{"formula": "Cu₃Sn", "sg": "#194", "xc": "DFT (PBEsol)", "ΔH_f [eV atom⁻¹]": 0.0, "lab value": "Cu3Sn (phase not stated): formation enthalpy -8 kcal/mol"}
{"formula": "MnCo₂Ni", "sg": "#25", "xc": "DFT-LDA", "remark": "doubtful: it includes the strain energy of another functional's geometry", "ΔH_f [eV atom⁻¹]": 0.1}